Calculated properties

With DFT-PBEsol, we obtain for the (100) facet of monoclinic Ac1 H1 O2 (P21, monoclinic) (12.7 Å film) an ionization energy of 4.5 eV.

Calculations on a Sc-for-Al substitution in trigonal Al1 Co2 Si2 (P-3m1, trigonal) (1 in 9) with SCAN+rVV10 (remark: doubtful: it includes the strain energy of another functional's geometry) yield a substitution energy of 0.8 eV.

Calculations on orthorhombic Ga1 In3 Pd8 Sr4 (Fmm2, orthorhombic) with PET-OMat-S (machine-learned potential) yield a volume of 24 Å³/atom.

With HSEsol+SOC, we obtain for the (110) facet of tetragonal In1 Nb5 (P4/mmm, tetragonal) (7.2 Å film) a theoretical band gap of 0.0 eV.

With r²SCAN+rVV10, we obtain for hexagonal Cr1 Mo1 Pt6 (P-6m2, hexagonal) a density of states within about 0.4 eV of the Fermi level of 1.019 states/eV per atom, a spin polarisation near the Fermi level of 27.32 %, a largest spin moment on one atom of 3.323 μB and an energy of mixing from MoPt3 and CrPt3 in the P63/mmc structure of -19.99 meV/atom.

With DFT-HSE06, we obtain for the (100) facet of orthorhombic Ba1 Co1 Si2 (Pmmn, orthorhombic) (5.8 Å film) (remark: doubtful: it includes the strain energy of another functional's geometry) a surface energy of 1.0 J/m2.

Calculations on Ge3Si (P3m1) with DFT (LDA) yield a theoretical gap between filled and empty levels of 0.168 eV.

Calculations on a neutral missing As atom in tetragonal As2 K2 O1 Sc2 (I4/mmm, tetragonal) (35-atom cell, from the pure elements) with DFT (LDA) (remark: doubtful: it includes the strain energy of another functional's geometry) yield a formation energy of 2.7 eV.

Calculations on the (11-20) facet of trigonal Al1 Ca1 H1 Si1 (P3m1, trigonal) (6.2 Å film) with AM05 yield a work function of 4.0 eV.

Calculations on A15 Zr3Au with DFT-HSE06 (remark: doubtful: it includes the strain energy of another functional's geometry) yield a formation energy of -0.3 eV/atom.

With r²SCAN+rVV10, we obtain for a neutral Sc vacancy (site 3 of 3) in Sc5CuZn4 (P4/mmm) (40-atom cell, from the pure elements) a formation energy of 2.2 eV.

With DFT-PBEsol, we obtain for Zr substituting for Sc in LaScAl4 (F-43m) (1 in 4) a density of states within about 0.4 eV of the Fermi level of 0.594 states/eV per atom.

With HISS, we obtain for the (010) facet of monoclinic O6 Sc1 Sr2 Zr1 (P21/c, monoclinic) (5.8 Å film) a theoretical band gap of 0.0 eV.

With DFT-HSE06, we obtain for a (100) film of Ca3Mg2Zn2 (about 11 Å thick (on the ordered crystal's own axes), with Cd for the outermost Mg) a theoretical band gap of 0.0 eV.

With optB88-vdW, we obtain for a neutral O interstitial defect in monoclinic Al1 Ga5 N6 (Pm, monoclinic) (24-atom cell) a theoretical widest gap near the Fermi level of 1.948 eV and a theoretical gap between filled and empty levels of 1.948 eV.

With optB88-vdW, we obtain for orthorhombic C3 Nb2 Zr1 (Immm, orthorhombic) (remark: doubtful: it includes the strain energy of another functional's geometry) a formation energy of -0.8 eV/atom.

With TASK, we obtain for a sheet of InAlSe3 (R3m) (2 layers) (remark: doubtful) a mean electron effective mass of 0.47 m_e.

With r²SCAN+SOC, we obtain for Pd8Ga2Ge (Immm) (remark: doubtful: it includes the strain energy of another functional's geometry) a formation energy of -0.5 eV/atom.

With DFT-r2SCAN, we obtain for the (001) facet of tetragonal In5 Rh2 Zn1 (P42/m, tetragonal) (3.6 Å film) a work function of 4.1 eV.

Calculations on a Ru-for-Rh substitution in tetragonal Cr1 Rh2 Sn1 (P4/mmm, tetragonal) (1 in 16) with N12 (remark: doubtful: it includes the strain energy of another functional's geometry) yield a substitution energy of 0.6 eV.

With DFT-r2SCAN, we obtain for a Ti-for-Sr substitution in cubic strontium metasilicate (Pm-3m, cubic) (1 in 8) (remark: doubtful) a net spin moment of the cell of 2 μB and a largest spin moment on one atom of 1.639 μB.

Calculations on a Te-for-Sb substitution in cubic ordered AlSb0.75P0.25 (P-43m, cubic) (1 in 24) with WC yield a theoretical widest gap near the Fermi level of 0.742 eV and a theoretical gap between filled and empty levels of 0.000 eV.

With PET-MAD-S 1.6 (machine-learned potential), we obtain for a P-for-Te substitution in hexagonal C1 Hf1 Te1 Zr1 (P63mc, hexagonal) (1 in 8) a substitution energy of -0.6 eV.

Calculations on a neutral Rh-on-In antisite in rhombohedral In1 Rh1 Sr1 Zn1 (R3m, rhombohedral) (32-atom cell) with DFT-PBEsol (remark: doubtful: the average over energy may be far from the value at the Fermi level itself, and can even change the other way) yield a density of states within about 0.4 eV of the Fermi level of 0.593 states/eV per atom.